Simulation summary

SG4 predicts that ZnSr (space group Cmcm, #63) (on the lattice of SrAl) has a computed band gap of 0.00 eV. evGW0@r²SCAN predicts that Cs2KCuF6 (space group Fm-3m) (-1.6% biaxial strain in the (111) plane) has a computed band gap of 6.38 eV. HSE06 gives NaBe4As3 (space group P4/mmm) a computed band gap of 0.77 eV. HSE06 gives Zr2Pt2GeSn (space group R3m) a computed band gap of 1.39 eV. r²SCAN predicts that CuNiSrSi (space group P6₃mc, #186) has a computed band gap of 0.00 eV. optB88-vdW predicts that TlSiP (space group R3m, #160) has a computed band gap of 0.00 eV. DSH gives K₂CsI₃ (space group P3̄m1, #164) (on the lattice of RbK2I3) a computed band gap of 6.60 eV. SOGGA predicts that Zr₄CN₂ (space group I4̄m2, #119) (on the lattice of Nb4CN2) has a computed band gap of 0.00 eV.